Simulation summary

r2SCAN+rVV10//rev-vdW-DF2 run on RuF adsorbed on O-precovered Ru(0001) with 3.9 O atoms per nm², slab cell with a surface area of 1.02 nm² (remark: the same calculation in rev-vdW-DF2 missed its lab check on clean surfaces) finished: formation energy relative to Ru(s), HF(g) and H2(g) = 0.97 eV, shift in adsorption energy vs. the clean surface (positive if weaker) = 0.79 eV